DFT results

a single Ir adatom at an A step (with a square microfacet), with In in every second site of its edge, of Ir(111) was studied in transition-state theory on PBEsol with r2SCAN+rVV10's prefactor (remark: the same calculation in r2SCAN+rVV10 missed its lab check on barriers; the adatom is metastable, as it's lower once it enters or rearranges the surface; the added element's arrangement is assumed; the prefactor is assumed, and may be tenfold off; only a scale, as the barrier is under 3 kT), where its Γex per path for step descent at 400 °C equals 1.6e+11 s⁻¹.
Within r2SCAN + T-matrix and Boltzmann transport, a calcium substitutional on carbon in zinc blende SiC (charge state +3, 1 unpaired electron, off-center Ca, free-carrier scattering neglected) (remark: this method missed its lab check on dopants that give free carriers; the defect's scattering is probably a little low; leaves out scattering by the defect's spin or reorientation; may not be converged in the phonon mesh; rough, as it's largely extrapolated to long waves) is found to have a κ_lat(300 K) at a defect concentration of 1×10²¹ cm⁻³ of 69.0 W/(m·K).
gaseous WCp(CO) (name: carbonyl(cyclopentadienyl)tungsten) was studied in ωB97X-D3(BJ) (remark: a ground state's spin is unsure), where its Hirshfeld charge on W equals 0.18 e, its total Hirshfeld charge of the cyclopentadienyl group equals 0.01 e, its sum of Hirshfeld atomic charges over the CO ligand equals -0.18 e, its Hirshfeld spin population ρ_spin(W) equals 3.75, its Cp spin population (Hirshfeld) equals 0.44 and its Hirshfeld spin population on the carbonyl ligand equals 0.81.
Within transition-state theory on r2SCAN+rVV10, the reaction Mo(NMe2)4 → C8H23MoN4* + H* (by C-H scission; Mo(NMe2)4 = tetrakis(dimethylamido)molybdenum) at a full inhibitor layer of acetic acid (bound by AcOH → C2H3O2* + ½ H2; 7.4 per nm²) on clean W(110) surface (supercell area 1.48 nm², p_gas = 10 Pa) (remark: not checked against measurements; from a constrained structure, not a true saddle; the final products' energy is unknown; the inhibitors move aside, over an unknown barrier; with estimated vibrations) is found to have a log10 of the site-normalised net rate (s⁻¹) at 150 °C, parallel reactions not considered of -54.8, a log10 of the site-normalised net rate (s⁻¹) at 250 °C, parallel reactions not considered of -45.5 and a log10 of the site-normalised net rate (s⁻¹) at 350 °C, parallel reactions not considered of -39.2.
S adsorbed on Al(111) (most favorable site, 2.0 S atoms nm⁻²) was studied in r2SCAN+rVV10 on rescaled rev-vdW-DF2 geometries (remark: the same calculation in rev-vdW-DF2 missed its lab check on pure metals), where its adsorption energy of S relative to H2S(g) − H2(g) (negative = exothermic) equals -1.89 eV.
Within HSE06 hybrid DFT, one Si atom replacing C in the vicinity of the SiO2/4H-SiC(11-20) interface (0.3 Å into the 4H-SiC from interface 2, at a site bonded to 1 O + 3 Si) (remark: one site in one model; a metastable level; includes a wider rearrangement of the stack; its depth differs with its charge; this method missed its lab check) is found to have a thermodynamic charge-state transition energy (-1/-2) measured from the valence band top of 4H-SiC of 2.82 eV, a -1/-2 charge-transition level with respect to the 4H-SiC CBM, positive below it of 0.32 eV, a (-1/-2) charge transition level above the VBM of amorphous SiO2 of 4.93 eV and a (-1/-2) charge transition level below the CBM of amorphous SiO2 of 2.55 eV.
wurtzite GaN with 25% Sr and 25% Hf on the cation sublattice (fully relaxed, single Ga24Sr12Hf12N48 SQS) was studied in DFT-LDA (remark: not checked against measurements), where its a-axis lattice constant equals 3.456 Å and its unit-cell parameter c equals 5.343 Å.
the elementary step MoO2I2* → MoO2I* + I* on Si-terminated MoSi2(10-11) (hexagonal phase) was studied in RPBE//rev-vdW-DF2 (remark: this method puts whole depositions too far uphill; the surface itself rearranges), where its reaction energy for separately adsorbed reactants and products equals -0.54 eV.
Within DD-r2SCAN, the tantalum interstitial in monoclinic HfO2 (No. 14) (total magnetization (μB): 0 for q = +5, 1 for q = +4) (remark: the same atoms are lower as another defect; an unsure charge correction; the host also self-traps holes; such barriers missed their lab check, and real ones can be far lower) is found to have a classical hole-capture energy barrier from the crossing of the configuration-coordinate curves, initial charge +4 of 0.75 eV and a Marcus barrier for valence-band hole capture by the +4 charge state of 0.65 eV.
Within RPBE, boron diffusing interstitially in MnP-type NiSi (path: the lowest for long-range travel along one line) (remark: a rival form or path lies close; not checked against measurements) is found to have a lowest principal value of the migration dipole tensor, P_saddle − ⟨P_ground⟩ with the ground state averaged over its orientations (positive when it dilates the lattice) of -4.1 eV, a ΔP2 (ΔP1 ≤ ΔP2 ≤ ΔP3), principal values of the saddle-point elastic dipole minus the orientation-averaged ground-state dipole, positive = expansive of 4.6 eV and a largest eigenvalue of ΔPij = Pij(saddle) − ⟨Pij(ground state)⟩ averaged over orientations (positive for lattice expansion) of 12.0 eV.
Within DD-PBE0 on HSE06 geometries, a zinc substitutional on aluminum in alpha-Al2O3 (charge 0, spin 1/2, about C1 symmetry, nucleus: Al with 6 O at 1.85 to 1.96 Å, 1.89 Å from the atom with the most spin) is found to have a Voronoi spin population of the atom of -0.004 electrons.
Within LAK, tetragonal Pd5GaP (No. 123) (structure optimized with r2SCAN) (remark: the lattice has imaginary phonons at 295 K in one or more functionals) is found to have a ballistic conductance per unit area across the (001) plane of 0.246 ×10¹⁵ S/m², a ballistic conductance per unit area across the (100) plane of 0.192 ×10¹⁵ S/m², a ballistic conductance per unit area across the (110) plane of 0.200 ×10¹⁵ S/m², a ballistic conductance per unit area across the (101) plane of 0.203 ×10¹⁵ S/m² and a ballistic conductance per unit area across the (111) plane of 0.199 ×10¹⁵ S/m².
the intermediate minimum on the reaction profile for Si–N scission by HF2⁻ in the water-solvated SiCN model cluster Si(NH2)3-N(CH3)2 (3 further explicit waters, etchant at 1 mol/L, associative path; at this point: adduct) was studied in ωB97M-V/SMD//B3LYP-D4, where its WBI of the Si–N bond to the leaving group equals 0.38, its IAO charge on the central Si atom equals 1.75 e, its partial charge on the leaving nitrogen from intrinsic atomic orbital analysis equals -0.49 e and its bond order (Wiberg) of the new Si–F linkage equals 0.47.
Within r2SCAN+rVV10, a 5-layer stack of WS2 in AbA CaC AbA BcB CbC stacking (stacking sequence read from the bottom up, capital letters denote anions) is found to have an in-plane lattice parameter a constrained to the monolayer value of 3.173 Å.
the gas-phase oxidative addition Rh(C2H4)(acac) + H2O → RhH(C2H4)(acac)(OH) (acac: acetylacetonate) was studied in transition-state theory with Eckart tunneling on PW6B95-D3(BJ)//ωB97X-D3(BJ) (remark: the same calculation in ωB97M-V missed its lab check on rates; may be far slower at low pressure), where its log₁₀[k∞(100 °C)/(cm³ molec⁻¹ s⁻¹)] equals -16.5, its log₁₀[k∞(200 °C)/(cm³ molec⁻¹ s⁻¹)] equals -15.9, its log₁₀[k∞(300 °C)/(cm³ molec⁻¹ s⁻¹)] equals -15.5 and its log₁₀[k∞(400 °C)/(cm³ molec⁻¹ s⁻¹)] equals -15.2.
Within RPBE on rescaled r2SCAN cells, amorphous NbN (without spin) (remark: not checked against measurements; a learned potential made the glass) is found to have a specific mass of 7.30 g cm⁻³.
Within r2SCAN with semicore states, an In atom (bonded to 5 O at 2.04 to 2.33 Å) in non-crystalline In-Zn oxide of metal composition In:Zn = 1:1 (melt-quench model no. 2, without defects) (remark: such values missed their lab check, which had only other elements; a learned potential made the glass; the sign means little, as η is near 1) is found to have a ¹¹⁵In quadrupolar coupling constant C_Q of 310 MHz.
Within ωB97M-V//ωB97X-D3(BJ), electron-impact cracking of RhCl2(OH) gas to RhCl(OH)⁺ + Cl + 2e⁻ (remark: not checked against measurements; a ground state's spin is unsure) is found to have a thermodynamic threshold (T = 0 K) of 12.04 eV.
bond scission in Mo(NH2)(HF)* to give Mo(NH2)* and HF* on a β-Mo2N(001) slab terminated by Mo and N atoms was studied in rev-vdW-DF2 (remark: this method puts whole depositions too far uphill), where its reaction energy for separately adsorbed reactants and products equals 0.09 eV.
The etch step *Ga + *OH + HF(g) → *Ga-F + H2O(g) (HF turning OH into H2O) on (0001) surface of GaN with three quarters of the topmost gallium atoms capped by OH and the remainder by H2O (lateral cell area of 1.05 nm²) was studied in r2SCAN+rVV10 (remark: the polar slab has an unscreened field; the surface is metastable, as it has a lower form), where its Ga-F distance in the product between the atoms that were meant to bond equals 3.45 Å.
gaseous Te(tBu)2 (name: bis(tert-butyl)tellurium) was studied in ωB97M-V//ωB97X-D3(BJ), where its Te(5p) character of the hole left by vertical ionisation equals 95 % and its rms radius of the hole orbital for vertical ionization equals 1.7 Å.
Within B2GP-PLYP-D3(BJ)//ωB97X-D3(BJ), the gas-phase dissociative ionization e⁻ + Fe(CO)4(PH3) → Fe(CO)4⁺ + PH3 + 2 e⁻ (remark: not checked against measurements; the double hybrid and the other functionals disagree; a ground state's spin is unsure) is found to have a thermodynamic threshold (T = 0 K) of 10.78 eV.
An S atom (bonded to 2 H, and to Co of the surface) of intact adsorbed H2S on clean CoSi2(111) surface with Si–Co–Si trilayer termination (0.91 nm⁻² coverage) was studied in RPBE ΔSCF on r2SCAN+rVV10 geometries (remark: not checked against measurements; at best metastable, as a reacted form is lower), where its S 2p3/2 BE shift from S with 2 bonded H neighbors in H2S vapor (WF of the adsorbate-free surface added) equals -1.29 eV.
Ir2P (Fm-3m) was studied in r2SCAN meta-GGA (remark: not checked against measurements; the lattice has imaginary phonons at 295 K in one or more functionals), where its closed hole pocket share of the Fermi surface area equals 100 %.
polar orthorhombic (space group No. 29) HfO2 with Sn on 3.12% of cation sites and uncompensated V_O on 3.12% of the O sublattice (fully relaxed, single Hf31SnO62 SQS) was studied in HSE06 hybrid DFT (remark: not checked against measurements), where its Hill average of the bulk modulus, KH equals 205 GPa and its Hill-averaged shear modulus equals 109 GPa.
The titanium–vacancy complex (Ti_Si–v_N) in beta-Si3N4 (charge -3, spin 1, on the N site with 3 Si at a mean 1.74 Å, about Cs symmetry, nucleus: Si with 3 N at 1.79 to 1.84 Å and 1 Ti at 2.48 Å, 2.48 Å from the atom with the most spin, mean of 2 alike) was studied in HSE06 hybrid DFT (remark: the ground state is unsure; the isotropic part lacks core polarization), where its eigenvalue of A(²⁹Si) closest to zero equals 59.0 MHz, its median-magnitude eigenvalue of A(²⁹Si) equals 64.1 MHz and its largest-magnitude principal component of A(²⁹Si) equals 68.4 MHz.
Within HSE06 on r2SCAN+rVV10 geometries, magnesium and titanium co-doped AlN, hexagonal BN-like polymorph with planarity enforced, 8.33% and 8.33% of cation sites respectively (epitaxially strained to the (0001) plane of the wurtzite phase at 0% biaxial strain, single Al40Mg4Ti4N48 SQS) (remark: not checked against measurements) is found to have a VBM relative to the wurtzite film's VBM (anion-aligned) of 1.17 eV and a conduction-band minimum (CBM) position vs. that of the WZ film, with energies lined up at the anions of 0.17 eV.
the gas-phase dissociation Ta(NtBu)Br2⁻ → Ta(NtBu)Br + Br⁻ was studied in ωB97M-V//ωB97X-D3(BJ) (remark: not checked against measurements; a ground state's spin is unsure; spin-contaminated), where its dissociation energy D_0 equals 2.87 eV.
Within harmonic transition-state theory on rev-vdW-DF2, the reaction AlH2(CH2CHCH2)* → AlH(CH2CHCH2)* + H* on Al/Ir-terminated IrAl(110) (remark: this method missed its lab check on barriers) is found to have a log10 of the reverse reaction rate per site in s⁻¹ at unit coverages and 300 °C of 11.6 and a log10 γ at 300 °C, γ = reaction probability per gas-surface collision of 0.0.
D022-TiGa3 (no grain boundaries, completely diffuse surface scattering, orientation average) was studied in r2SCAN + a Boltzmann size-effect model (remark: not checked against measurements; its bulk resistivity comes from a calculation that missed its lab check), where its 295 K resistivity of a 5 nm-thick film equals 25.0 uOhm cm, its 295 K resistivity of a 10 nm-thick film equals 18.6 uOhm cm, its 295 K resistivity of a 20 nm-thick film equals 15.1 uOhm cm and its 295 K resistivity of a 50 nm-thick film equals 13.0 uOhm cm.
H at the coincidence interface of Cu(111) with Ru(0001) (one solute atom per 0.72 nm², matched at 13:12 surface cells, rotated by 16.1°, Ru strained by -2.7% and -2.7%) was studied in r2SCAN meta-GGA (remark: this method missed its lab check; an idealized interface, with no sites tried inside the Ru; the conductor would break within itself first), where its Rice-Wang strengthening energy per solute atom (positive = strengthening, negative = embrittling), solute remaining on the Ru surface equals -0.69 eV and its segregation-induced change in ideal work of fracture per unit area, solute ending up on the Ru fracture surface equals -0.15 J m⁻².
The reaction Ti-O + H2O → Ti-OH + H-O of one molecule with one Ti-O bond in TiO2 glass (at the bond with the lowest TS energy found) was studied in r2SCAN on r2SCAN+rVV10 geometries (remark: barely checked against measurements; a learned potential made the glass; probably about 0.2 eV too low, to judge by coupled cluster on molecules; the search is unsure in glasses with a metal; the attacked bond doesn't fully break), where its ΔE‡ relative to the molecule's lowest minimum beside the bond equals 0.58 eV.